DFT results

Crystal; Space group; System; Method; Remark; Result
gas-phase dissociation SiH2F(NsBu2)⁺ → SiH2F⁺ + NsBu2; -; -; ωB97M-V//ωB97X-D3(BJ); not checked against measurements; dissociation energy D_0 4.19 eV
polycrystalline C11b WSi2 interconnect line with no liner; -; aspect ratio 2, 295 K, diffuse walls, grain length = line width; PBEsol + SOC + a Boltzmann-Landauer line model; "not checked against measurements; some of the line model's inputs missed their lab checks; the grain boundaries' resistance may depend on the cell; the grain boundaries' resistance may not be converged; another form of a grain boundary would change it"; "R/L at 8 nm trench width 21200 Ω/μm; R/L at 10 nm trench width 11000 Ω/μm; R/L at 15 nm trench width 3340 Ω/μm; R/L at 20 nm trench width 1450 Ω/μm; R/L at 50 nm trench width 106 Ω/μm"
clean (-111)-oriented monoclinic ZrO2 surface; -; "C atom (bonded to 3 H and Si; one of 6 alike) of intact adsorbed SiMe3(NHSiMe3), coverage 0.75 × 10¹⁴ cm⁻²"; PBEsol ΔSCF on r2SCAN+rVV10 geometries; "not checked against measurements; at best metastable, as a reacted form is lower"; core-level C 1s binding-energy shift (relative to C bonded to 3 H and Si in gaseous SiMe3(NHSiMe3)) -0.04 eV
cobalt; No. 194; free-standing 1.27 nm diameter [2-1-10] nanowire, 30 atoms/cell; GGA-PBEsol; -; "fraction of bulk bonds broken in the ideal cut (bond cutoff 2.92 Å) 17 %; fraction of atoms with CN < CN_bulk in the ideal bulk-truncated structure 53 %"
reactant-complex minimum on the gas-phase potential energy surface for HfCl4 + Si(OH)2(OSiH3)2 → Hf(OSi(OH)(OSiH3)2)Cl3 + HCl; -; "singlet; second reactant: a molecular model of a geminal silanol; surface modeled: silica"; PBE0-D3(BJ)//ωB97X-D3(BJ); not checked against measurements; ΔH(298 K) relative to separated reactants -78.9 kJ mol⁻¹
sinoite (disilicon dinitride oxide); -; V_O-V_O associate, spin-1/2 center with charge +1, near-Cs symmetry; HSE; this charge is never the stable one; "net spin magnetization summed over all N sites 0.35 electrons; net spin magnetization summed over all O sites 0.02 electrons; net spin magnetization summed over all Si sites 0.63 electrons"
tetragonal (P42/nmc) ZrO2 with Ga on 6.25% of the cation sites and compensating vacancies on 1.56% of the O sites; -; clamped to the polar phase's (001) plane at 0% biaxial strain, in its own lowest orientation, one quasi-random Zr30Ga2O63 cell; r2SCAN+rVV10; -; "average Bader charge of Ga 1.99 e; average Bader charge of Zr 2.69 e; average Bader charge of O -1.34 e"
Hf(NEt2)4 adsorbed on W(110), with half a layer of O in threefold hollows (2×1); -; non-dissociative adsorption, θ = 0.59 nm⁻²; rev-vdW-DF2; not checked against measurements; ΔE_ads (negative means binding) -1.55 eV
low-density amorphous InGaZnO4 (5.24 g/cm³); -; "In atom (bonded to 6 O; 3.62 Å from the defect) at interstitial H (charge +1; as a hydroxyl; nearest metals Zn at 2.6 Å, Zn at 2.6 Å, In at 2.8 Å, In at 2.9 Å and Ga at 3.2 Å)"; HSE06 on r2SCAN geometries; "such values missed their lab check, which had only other elements; a learned potential made the glass"; ¹¹⁵In quadrupolar coupling constant C_Q 135 MHz
gaseous PI; -; name: phosphorus monoiodide; PBE0-D3(BJ)//ωB97X-D3(BJ); not checked against measurements; "VIE 8.75 eV; adiabatic IP 8.70 eV; vertical first electron affinity 1.27 eV; EA_ad 1.38 eV; vertical photodetachment energy of the anion 1.43 eV"
hydroxylated monoclinic HfO2(-111), with 2.3 terminal OH and 2.3 bridging OH per nm²; -; "band of the rock of CH3 bonded to Si (mixed with the antisymmetric Si-C stretch of CH3 bonded to Si; the 2nd highest in wavenumber of 3 such; 2 modes per cell) at the reacting site after the step O-H* + SiMe3(NMe2) → O-SiMe3* + HNMe2, 1.3 nm² cell"; rev-vdW-DF2; "not checked against measurements; the product may have lower forms"; absolute IR intensity A per cell (E-field perpendicular to the surface) 0.2 km/mol
bond-breaking step that turns adsorbed CCN into adsorbed C2 plus nitrogen adatom on Al/Sc-terminated Al3Sc(111); -; -; r2SCAN+rVV10//rev-vdW-DF2; "the same calculation in rev-vdW-DF2 missed its lab check; the surface itself rearranges"; energy barrier for the surface reaction from the adsorbed initial state 1.00 eV